| Formula | Space group | System | Functional | Remark | Result |
|---|---|---|---|---|---|
| AuKRbAs | No. 40 | (110)-oriented surface, 4.9 Å film | r2SCAN | - | VBM depth below vacuum 2.3 eV |
| CdHfF6 | Fm-3m | (001) surface, 8.4 Å film | r2SCAN | - | calculated min. direct gap 6.223 eV |
| Al2IrHf | No. 63 | (010)-oriented surface, 14.3 Å film | r2SCAN+SOC | - | workfunction 3.6 eV |
| In3AlAs2Sb2 | Fmm2 | neutral In vacancy (site 2 of 2), 32-atom cell | HSE06 | - | calculated occupied-unoccupied gap 0.000 eV |
| Hg3CdS2SeTe | No. 38 | - | Stillinger-Weber (force field) | - | V/N 28 Å³/atom |
| 3R-copper gallium oxide | - | - | PBEsol | - | strong-absorption onset (α = 10 μm⁻¹) 2.565 eV; optical reflectivity at a wavelength of 589 nm 22.61 %; refractive index at a wavelength of 589 nm 2.813; optical constant k at λ = 589 nm 0.014; refractive index at a wavelength of 193 nm 1.686; optical constant k at λ = 193 nm 1.072 |
| TlMgO6I | No. 149 | (11-20)-oriented surface, 5.2 Å film | PBEsol | - | surface energy σ 1.0 J/m^2 |
| Sc4AsTe3Se | Cm | - | r2SCAN | - | calculated energy gap 0.0 eV |
| AlK2H5 | No. 123 | Pb-on-Al substitution (Pb_Al), 1 in 4 | r2SCAN | doubtful: the moment doesn't fit the electron count, so bands are partly filled on this k-mesh | calculated width of the largest electronic gap close to EF 0.816 eV; calculated occupied-unoccupied gap 0.000 eV |
| CoScP | No. 62 | (010)-oriented surface, 9.3 Å film | r2SCAN-L | - | density of states within about 0.2 eV of the Fermi energy 0.706 states/eV per atom |
| TaNbC2 | R3m | - | PET-OMAD-S (machine-learned potential) | - | V/N 11 Å³/atom |
| SnZrCa2N4 | No. 10 | Sb-on-Ca substitution (Sb_Ca) (site 2 of 2), 1 in 8 | r2SCAN | - | lattice parameter a 5.782 angstrom; unit-cell edge length b 3.298 angstrom; c lattice constant 5.976 angstrom; average distance from the dopant site to its 6 nearest neighbors 2.523 angstrom; change in cell volume per atom 1.422 % |